* initially bare Si-Co-Si-trilayer-terminated CoSi2(111) after adsorption of 8.2 Br per nm², reaction 1/2 Br2(g) → Br(surface), 1.10 nm² supercell: rev-vdW-DF2//r²SCAN+rVV10 (remark: not checked against measurements) mean energy of reaction for building up this coverage from zero -1.68 eV, average reaction energy from 3.6 per nm² to this coverage -1.73 eV
* NbN (P-6m2), dissolved Re, rich limits set by the pure elements or spontaneous vacancies, ignoring other compounds: r2SCAN (remark: not checked against measurements) activation energy for interstitial diffusion at equilibrium under Nb-rich conditions, referenced to the most stable site 11.13 eV, activation energy for interstitial diffusion at equilibrium under N-rich conditions, referenced to the most stable site 13.78 eV
* SiO2 on the polar faces of GaN, Ga atom (bonded to 3 N at 1.87 to 1.89 Å; 6.6 Å from the defect's centre; 1.0 Å into the GaN from the interface at the Ga face (0001) of GaN) at an O vacancy with added H (charge +3; 1.6 Å into the amorphous SiO2 from the interface at the Ga face (0001) of GaN) in a stack: r²SCAN ΔSCF on HSE06 geometries (remark: atoms' shifts narrowly missed their lab check; one small model of the interface; atoms move off their sites; the passivant doesn't stay bonded at the defect) defect-induced shift in the Ga 2p binding energy of the same atom 1.16 eV
* H loss from Si3H8* to form SiH3SiH2SiH2* and H* on the Si-terminated (112) facet of tetragonal-phase WSi2 already carrying 9.6 Si adatoms per nm², supercell area of 1.24 nm²: harmonic transition-state theory on rev-vdW-DF2 (remark: this method missed its lab check on clean surfaces' barriers) log₁₀ of the forward rate constant k_f (s⁻¹) at 200 °C 8.3, log₁₀ of the forward rate constant k_f (s⁻¹) at 300 °C 8.9, log₁₀ of the forward rate constant k_f (s⁻¹) at 400 °C 9.4, reactive sticking coefficient at 300 °C (log10) -1.2
* monoclinic P21/c Hf0.5Zr0.5O2 co-doped with Zn (6.25%) and W (6.25%) on the cation sublattice, fully relaxed, single Hf14Zr14Zn2W2O64 SQS: r²SCAN+rVV10 density 8.015 g/cm³, ω_eff of the polar phonons 335 cm-1
* V_O–N complex near the a-ZrO2/a-Al2O3 interface, 0.1 Å from interface 1 on the amorphous Al2O3 side: HISS (remark: one site in one model; the defect moves or rebonds away from this site; a lower structure may be missing; not checked against measurements) passivation reaction energy referenced to N2 molecules, with the Fermi level at mid-gap of amorphous ZrO2 (negative = exothermic) 3.13 eV, reaction energy of passivation by NH3 with release of 3/2 H2, Fermi level at midgap of amorphous ZrO2 (negative = exothermic) 4.36 eV
* free-standing (010) slab of polar orthorhombic (Pca21) Hf0.5Zr0.5O2 with 6 cation layers, polar axis c, Hf and Zr in alternate planes, 2×1 cell, bare, doped with 2 La for Hf and 1 O vacancy per 53 Å² cell, dopants in the second cation layer: r²SCAN on r²SCAN+rVV10 geometries (remark: the same calculation in r2SCAN+rVV10 missed its lab check; includes a move of the O vacancy to the surface; the doped film is only metastable with the dopants in the middle) segregation energy relative to the film center (negative if favorable) -0.049 eV per La
* cubic diamond (carbon), Cr_C center, net spin moment: 2 μB for charge 0, 1 μB for charge -1: r2SCAN (remark: such values missed their lab check) E(q = 0, R_eq of q = -1) − E(q = 0, R_eq of q = 0) 0.03 eV, S (q = 0, from the q = -1 geometry) 0.35, ħω_eff, charge state q = 0, along the 0/-1 configuration coordinate 90 meV, E(q = -1, R_eq of q = 0) − E(q = -1, R_eq of q = -1) 0.03 eV, S (q = -1, from the q = 0 geometry) 0.35, ħω_eff, charge state q = -1, along the 0/-1 configuration coordinate 90 meV
* bixbyite yttrium oxide, Hf_Y-Ca_Y, most stable configuration of each charge state: r2SCAN (remark: the supercell may bias an open shell's anisotropy; unreliable, as a carrier is only weakly bound; not checked against measurements) lowest eigenvalue of the elastic dipole tensor in charge state -1, with the Fermi level at the VBM (positive for lattice expansion) -4.2 eV, second-largest principal value of the elastic dipole tensor P_ij at q = -1 with the Fermi level at the valence band edge (positive sign for expansion) -3.6 eV, most positive principal value of the elastic dipole tensor for charge state -1, Fermi level pinned at the VBM (positive for an expansive defect) -0.9 eV
* Ba-doped polar orthorhombic Hf0.25Zr0.75O2 (Pca2₁) with Ba on 3.12% of cation sites and charge-compensating vacancies on 1.56% of O sites, cell and ions relaxed to zero stress, single Zr24Hf7BaO63 SQS cell, single-domain state, 1 along the long axis, 3 along P measured from the fluorite phase: PBEsol (remark: not checked against measurements) piezoelectric tensor component e33 -1.49 C/m2, piezoelectric tensor component e31 -1.53 C/m2, piezoelectric tensor component e32 -1.84 C/m2, piezoelectric tensor component e15 -0.26 C/m2, piezoelectric tensor component e24 0.66 C/m2
* interstitial O near the interface of amorphous Al2O3 on amorphous SiO2, 0.9 Å into the amorphous Al2O3 from interface 2, bonded to 4 Al at charge +2, bonded to 4 Al at charge -2: HISS (remark: one site in one model; a metastable level in HSE06; the defect moves or rebonds away from this site; a charge may be bound only by the small cell; the same calculation in HSE06 missed its lab check) 0/-1 trap level above the valence band edge of amorphous Al2O3 2.42 eV, -1/-2 trap level above the valence band edge of amorphous Al2O3 1.63 eV
* R-type (parallel) bilayer GaS sliding from the AbbA BccB state to the AbbA CaaC state, under +4% biaxial strain, stacking listed bottom to top, anions in uppercase: r²SCAN+rVV10 (remark: not checked against measurements) lattice constant (fixed at the monolayer value under this strain) 3.719 Å, change in the potential step ΔV = V(vacuum above) − V(vacuum below) -8.9 mV, switchable 2D polarization (half the absolute change in out-of-plane dipole moment per unit area) 0.039 pC/m, interlayer binding energy E_b 14.91 meV Å⁻², activation energy for interlayer sliding 16.92 meV per unit cell, sliding barrier per area ΔE/A 1.412 meV Å⁻²
* gaseous TiCp(OMe)3, name: (cyclopentadienyl)trimethoxotitanium: binary-encounter-Bethe (BEB) theory on G0W0 levels//ωB97X-D3(BJ) (remark: not checked against measurements) electron-impact total ionization cross section (TICS) at 70 eV 30.6 Å², electron-impact total ionization cross section (TICS) at 100 eV 30.1 Å², electron-impact total ionization cross section (TICS) at 200 eV 24.4 Å², electron-impact total ionization cross section (TICS) at 500 eV 14.6 Å², electron-impact total ionization cross section (TICS) at 1000 eV 8.91 Å²
* cubic molybdenum (Im-3m), Mo-site Ru at an edge dislocation with b ∥ ⟨100⟩, Burgers vector b = ⟨100⟩, ξ = ⟨011⟩, glide on (011), linear defect density of 1 per 8.9 Å: r²SCAN on PBEsol geometries (remark: this method missed its lab check in other metals) binding energy to the dislocation (positive = attractive) 1.25 eV
* SiO2(101) (α-cristobalite, 4.9 single silanols/nm²), gain peak (mostly the O-H stretch of hydrogen-bonded OH bonded to Ru and Si) in the infrared difference spectrum (after less before, reacting groups only, field normal to the surface, 20 cm-1 line width) of the step O-Ru(C5H5)(CO)2* + H2O → O-Ru(OH)(CO)2* + CpH (earlier: RuCpEt(CO)2 binds at O-H and loses Et as C2H6), 1.6 nm² surface cell: r²SCAN+rVV10 (remark: such values missed their lab check in r2SCAN+rVV10; the product may have lower forms) harm. freq. 3594 cm-1
* [RuO2(C4H4O6)(H2O)] in aqueous solution, trigonal bipyramidal, triplet, ligand bound by 1 alcohol O and 1 carboxyl O, protonated at alcohol O and carboxyl O; ligand, in any protonation state: L-tartrate: ωB97M-V/SMD//B3LYP-D4 with no outer waters HOMO energy -10.336 eV, orbital energy of the possibly diffuse LUMO -2.241 eV, continuum-model energy of solvation -166.3 kJ mol⁻¹, dipole moment μ 14.23 D
* cubic zinc telluride (F-43m), under uniaxial tension along [111], all other stress components relaxed: RPBE (remark: not checked against measurements) engineering strain at the peak of the tensile stress–strain curve 11.2 %
* silicon-I, Sb_Si-Bi_Si, net spin moment: 0 μB for charge +2, 1 μB for charge +1: HISS (remark: the pair isn't bound at some charges; this method missed its lab check) ε(1+/2+) − E_v 1.06 eV, E_c − ε(1+/2+) 0.36 eV
* V atom occupying an W site in amorphous W50Si20N30, unweighted average over sites: RPBE on r²SCAN geometries (remark: not checked against measurements; a learned potential made the glass) substitution energy with bulk V and bulk W as reference states -1.08 eV
* gas-phase dissociation Al(OH)(Me-amd)2 → Al(Me-amd)2 + OH, Me-amd: N,N'-dimethylacetamidinato: ωB97M-V//ωB97X-D3(BJ) (remark: not checked against measurements) bond dissociation energy D_0 5.78 eV
* zinc blende ZnS, v_Zn-Al_Zn, charge -1, atom: S with 3 Zn at 2.26 Å, 2.2 Å from the defect: HSE06 ΔSCF on r²SCAN geometries (remark: such values missed their lab check, which had only other elements) change in sulfur 2p binding energy from its perfect-crystal value -1.34 eV
* gas-phase abstraction Hf(N(CH3)2)3Cp + CH3 → Hf(CH3NCH2)(N(CH3)2)2Cp + CH4: ωB97X-D3(BJ) q_Hf (Hirshfeld, product 1) 0.60 e, r(C–H) for the bond formed in the second product 1.10 Å, BO_Mayer(C–H) of the new bond in product 2 1.00, q_Hirshfeld(C) in product 2 -0.17 e
* monoclinic zirconia (P2_1/c), N_O-Al_Zr, most stable configuration of each charge state: r2SCAN (remark: not checked against measurements) defect relaxation volume in charge state +2 at E_F = E_VBM -2.1 Å³, relaxation volume in charge state +2 with the Fermi level at the conduction band minimum -1.9 Å³, dE_f/dε_∥ ((001) biaxial strain, tension positive, charge state +2, E_F = E_VBM) -52 meV/%, formation energy change per unit tensile strain under [100] uniaxial stress, q = +2, E_F at the valence band maximum -24 meV/%
* SiO2 on polar 4H-SiC surfaces, C vacancy (charge +2; 6.4 Å into the 4H-SiC from the interface at the Si face (0001) of 4H-SiC; nearest its centre are Si at 2.0 Å, Si at 2.0 Å and Si at 2.0 Å) in a stack: PBEsol on HSE06 geometries (remark: atoms' shifts narrowly missed their lab check; one small model of the interface) average initial-state Si 2p BE shift due to the defect for 3 atoms 2.0 Å from its center 1.35 eV, initial-state contribution to the defect-induced Si 2p binding-energy shift of an atom 2.1 Å from the defect's center 1.42 eV, average initial-state C 1s BE shift due to the defect for 2 atoms 3.0 Å from its center 0.99 eV, average initial-state C 1s BE shift due to the defect for 10 atoms 3.1 Å from its center 0.99 eV, initial-state contribution to the defect-induced Si 2p binding-energy shift of an atom 3.2 Å from the defect's center 0.84 eV